crystal, functional, E − E_start [eV]
"Si(001) surface with 1 Cl, 1 F and 2 H atoms added (configuration 457717)", PBEsol, 0.02